When Mg2PtGa2 in C2/m is calculated with r²SCAN, the Fermi-level density of states g(EF) in the presence of SOC is 0.33 per eV per atom.
When LuOBr in No. 166 is calculated with r2SCAN+rVV10, the hole effective mass in the ab plane is 1.2 m₀ and the effective mass of holes in the c direction is 7.1 m₀.